Compound	System	Method	Remark	(φn^top − φn^bottom)/e at zero displacement field [V]
shorted metal-ferroelectric-metal structure of Pca2_1 Hf₀.₅Zr₀.₅O₂(001) with Ta-terminated TaN(111) as top and bottom electrodes	8 cation planes thick, ordered alloy, rock-salt TaN strained to fit the film, abrupt single-domain model, polarization counted from cubic fluorite, with 1/2 H added for each outermost cation at its top interface	TASK on r2SCAN+rVV10 geometries	not checked against measurements; an electrode reconstructed; such voltages were far off in lab checks, mostly with the wrong sign	-0.60
shorted parallel-plate capacitor made of (0001)-oriented WZ Al₀.₆₇Sc₀.₃₃N and (111)-oriented, titanium-terminated TiN electrodes	8 cation planes thick, ordered alloy with zigzag chains of the rarer cation, rock-salt TiN strained to fit the film, single domain, with 1/3 O added for each outermost cation at its top interface	RPBE on r2SCAN+rVV10 geometries	not checked against measurements; the electrode is strained by up to 5.6%; an interface reacted; sensitive to spin; carriers spilled into the film in r2SCAN+rVV10, so barriers and fields reflect a pinned band edge, not the interface; such voltages were far off in lab checks, mostly with the wrong sign	-0.48